DFT results

- amorphous Ge24Se55Te21: r2SCAN with HSE06's shift (remark: a learned potential made the glass; this method failed a lab check: Tauc gap, between like materials) theoretical Tauc-plot optical bandgap 1.27 eV
- amorphous Si34Se66: DFT (r2SCAN) (remark: a learned potential made the glass) DC dielectric constant 5.74
- amorphous Al0.8Hf0.2O0.85N0.5: r2SCAN with HSE06's shift (remark: a learned potential made the glass) theoretical Tauc-plot optical bandgap 4.27 eV, index of refraction at 633 nm 1.974
- amorphous Zr67Hf17Ba16 oxide: r2SCAN with HSE06's shift (remark: a learned potential made the glass) theoretical Tauc-plot optical bandgap 5.26 eV, index of refraction at 633 nm 2.084
- amorphous SiO2–Y2O3 (83.7 mol% SiO2, 16.3 mol% Y2O3): r2SCAN with HSE06's shift (remark: a learned potential made the glass) theoretical Tauc-plot optical bandgap 6.70 eV, index of refraction at 633 nm 1.628
- amorphous In69Zn23Sn8 oxide: r2SCAN+rVV10 (remark: a learned potential made the glass) mass density 6.589 g/cc, Young's modulus (Y) 102 GPa, avg. CN of cations 5.33, mean bond length 2.123 angstrom, formation energy E_f -1.72 eV/atom
- amorphous Ge44Si14Te24Se18 (at.%): r2SCAN with HSE06's shift (remark: a learned potential made the glass) index of refraction at 1550 nm 4.023
- amorphous As50P9Sb9S32: DFT (r2SCAN) (remark: a learned potential made the glass) DC dielectric constant 15.8
- amorphous ZnO–In2O3–SnO2–WO3 (64.5 mol% ZnO, 9.3 mol% In2O3, 13.1 mol% SnO2, 13.1 mol% WO3): r2SCAN with HSE06's shift (remark: a learned potential made the glass) theoretical Tauc-plot optical bandgap 2.90 eV, index of refraction at 633 nm 2.064
- amorphous H26N43Si31 (2.112 g/cc): DFT (r2SCAN) (remark: a learned potential made the glass) DC dielectric constant 5.76
- Fe76P24 glass (at.%): DFT (r2SCAN) (remark: a learned potential made the glass) mass density 7.036 g/cc, mean coordination number (MCN) 12.1, mean bond length 2.558 angstrom, formation energy E_f -0.143 eV/atom
- amorphous SiO2–BaO (72 mol% SiO2, 28 mol% BaO): r2SCAN with HSE06's shift (remark: a learned potential made the glass) theoretical Tauc-plot optical bandgap 6.36 eV, index of refraction at 633 nm 1.605
- amorphous Ge35As16Te49 (at.%): r2SCAN with HSE06's shift (remark: a learned potential made the glass; this method failed a lab check: Tauc gap, between like materials) theoretical Tauc-plot optical bandgap 0.406 eV
- amorphous Si20Se40Te40: hybrid DFT (HSE06) (remark: a learned potential made the glass) theoretical gap without tail states 1.90 eV
- amorphous Sb19Ag5Te46Se30: r2SCAN with HSE06's shift (remark: a learned potential made the glass) index of refraction at 1550 nm 4.516
- amorphous Si86Sr8Al6 oxide: DFT (r2SCAN) (remark: a learned potential made the glass) DC dielectric constant 5.23
- amorphous ZrO2–HfO2–GeO2 (49 mol% ZrO2, 43 mol% HfO2, 8 mol% GeO2): r2SCAN with HSE06's shift (remark: a learned potential made the glass) theoretical Tauc-plot optical bandgap 5.22 eV, index of refraction at 633 nm 2.121
- amorphous ZrO2–SiO2–SrO (60 mol% ZrO2, 27 mol% SiO2, 13 mol% SrO): r2SCAN+rVV10 (remark: a learned potential made the glass) mass density 4.539 g/cc, Young's modulus (Y) 108 GPa, avg. CN of cations 5.84, mean bond length 2.113 angstrom, formation energy E_f -3.45 eV/atom
- amorphous Al0.63Hf0.15Zr0.15Y0.07O0.82N0.55: DFT (r2SCAN) (remark: a learned potential made the glass) DC dielectric constant 15.0
- amorphous Al55Ba25Zr20 oxide: r2SCAN+rVV10 (remark: a learned potential made the glass) mass density 4.183 g/cc, Young's modulus (Y) 81.6 GPa, avg. CN of cations 5.28, mean bond length 2.204 angstrom, formation energy E_f -3.33 eV/atom
- amorphous Al2O3–HfO2–SrO–Nb2O5 (22.8 mol% Al2O3, 39.2 mol% HfO2, 34.2 mol% SrO, 3.8 mol% Nb2O5): r2SCAN+rVV10 (remark: a learned potential made the glass) mass density 5.601 g/cc, Young's modulus (Y) 96.2 GPa, avg. CN of cations 5.59, mean bond length 2.162 angstrom, formation energy E_f -3.40 eV/atom
- amorphous Ge33Te38Se29 (at.%): r2SCAN with HSE06's shift (remark: a learned potential made the glass) index of refraction at 1550 nm 3.400
- amorphous Ge29Sb37Se34 (at.%): r2SCAN with HSE06's shift (remark: a learned potential made the glass; this method failed a lab check: Tauc gap, between like materials) theoretical Tauc-plot optical bandgap 0.470 eV
- amorphous HfO2–ZrO2–BaO (73 mol% HfO2, 16 mol% ZrO2, 11 mol% BaO): r2SCAN+rVV10 (remark: a learned potential made the glass) mass density 8.351 g/cc, Young's modulus (Y) 133 GPa, avg. CN of cations 6.66, mean bond length 2.219 angstrom, formation energy E_f -3.69 eV/atom
- amorphous Se60As20Sb20: r2SCAN with HSE06's shift (remark: a learned potential made the glass; this method failed a lab check: Tauc gap, between like materials) theoretical Tauc-plot optical bandgap 1.49 eV
- amorphous Al70La30 oxide: DFT (r2SCAN) (remark: a learned potential made the glass) DC dielectric constant 14.2
- amorphous Ge33Sb33Se34 (at.%): r2SCAN+rVV10 (remark: a learned potential made the glass) mass density 5.306 g/cc, Young's modulus (Y) 32.2 GPa, mean coordination number (MCN) 3.06, mean bond length 2.607 angstrom, formation energy E_f -0.0291 eV/atom
- amorphous SiO2–B2O3–TiO2 (66.7 mol% SiO2, 13 mol% B2O3, 20.3 mol% TiO2): r2SCAN+rVV10 (remark: a learned potential made the glass) mass density 2.273 g/cc, Young's modulus (Y) 49.9 GPa, avg. CN of cations 3.86, mean bond length 1.617 angstrom, formation energy E_f -2.93 eV/atom
- amorphous Ge27As34Te39 (at.%): r2SCAN with HSE06's shift (remark: a learned potential made the glass; this method failed a lab check: Tauc gap, between like materials) theoretical Tauc-plot optical bandgap 0.727 eV
- amorphous Ge36As21Te25S18 (at.%): DFT (r2SCAN) (remark: a learned potential made the glass) DC dielectric constant 18.7
- amorphous TiO2–TeO2 (48 mol% TiO2, 52 mol% TeO2): r2SCAN+rVV10 (remark: a learned potential made the glass) mass density 4.767 g/cc, Young's modulus (Y) 65.6 GPa, avg. CN of cations 4.58, mean bond length 1.934 angstrom, formation energy E_f -2.15 eV/atom
- amorphous Ge24Sb25Te51 (at.%): r2SCAN with HSE06's shift (remark: a learned potential made the glass) index of refraction at 1550 nm 4.968